{"formula": "strontium orthogermanate", "sg": "P2_1/c", "case": "Sn_{Ge}, sublattice concentration 1/4", "xc": "MACE-MPA-0 (machine-learned potential)", "substitution energy [eV]": 1.63}
{"formula": "MnNi2S6", "sg": "C2/m", "case": "sheet, number of layers: 2", "xc": "rVV10", "ionization energy [eV]": 5.88}
{"formula": "Ag5In", "sg": "P-62m", "case": "Pb_{In}, sublattice concentration 1/6", "xc": "vdW-DF2", "density of states within about 0.4 eV of the Fermi level [states/eV per atom]": 0.287}
{"formula": "NbPd2", "sg": "Immm", "case": "In_{Pd}, sublattice concentration 1/18", "xc": "r²SCAN+rVV10", "substitution energy [eV]": 0.35}